According to transition-state theory on rev-vdW-DF2//r²SCAN+rVV10 (no better than guessing on published processes), the initial uptake of MoO2Cl2 after the inhibitor (diethylamino)trimethylsilane (100 Pa; a full layer wherever it stays) on pristine Mo(110) compared to a-SiO2 with a surface OH density of 4.1 per nm² (precursor pressure of 10 Pa) (remark: this method missed its lab check on sticking probabilities; first steps on ideal surfaces, not a film's selectivity; one patch of a glass that a learned potential made; the slab has a lower form; this approach missed its lab check on selectivity; uptake on Mo(110) is rough) has a log10 of the uptake rate on Mo(110) over that on SiO2 (250 °C) of 11.7.